Computed values

Ti3TaRh2 in P4/mmm by r²SCAN -> interband ε2 (0.5 eV) 75, interband ε2 (0.75 eV) 59, interband ε2 (1 eV) 53, interband ε2 (1.25 eV) 39, interband ε2 (1.5 eV) 30, interband ε2 (2 eV) 18
Rb2UHfO6 in Fm-3m by r2SCAN+SOC -> valence spin splitting 0.00 meV, valence spin splitting coefficient α 0.00 eV Å, conduction spin splitting 0.00 meV, conduction spin splitting coefficient α 0.00 eV Å
Al3Au4MgSr2 in P-4m2, tetragonal by r²SCAN -> field gradient Vzz (Sr) 1.80 ×10²¹ V/m², field gradient's asymmetry (Sr) 0.54, quadrupole coupling size (Sr) 13.3 MHz, highest NQR line (Sr) 2.16 MHz, field gradient Vzz (Mg) 1.20 ×10²¹ V/m², field gradient's asymmetry (Mg) 0.00
Li2Ca3MgSi2N6 in C2/m by r²SCAN -> energy above hull 0.0 meV/atom, cohesive energy 4.75 eV/atom, density 2.96 g/cm³
IrNiF6 in P-31c, trigonal by r2SCAN+U -> elastic constant (C11) 86.8 GPa, elastic constant (C12) 37.9 GPa, elastic constant (C13) 50.6 GPa, elastic constant (C33) 114 GPa, elastic constant (C44) 49.5 GPa, elastic constant (C15) 1.9 GPa
NiYAs2 in P4/nmm, tetragonal by r²SCAN -> permittivity at 633 nm (ε1) -5.2, permittivity at 633 nm (ε2) 12
MnBiRbSe3 in P21/m, monoclinic by r2SCAN+rVV10 -> quadrupole coupling size (Bi) 101 MHz, highest NQR line (Bi) 16.7 MHz, field gradient Vzz (Mn) -1.49 ×10²¹ V/m², field gradient's asymmetry (Mn) 0.56, quadrupole coupling size (Mn) 11.9 MHz, highest NQR line (Mn) 3.38 MHz
NiFe3Sn2P6O24 in R3, rhombohedral by r2SCAN+U -> sizes of spin moments (with spin-orbit coupling, Ni) 1.72 μB, net spin moment (with spin-orbit coupling) 2.00 μB per formula unit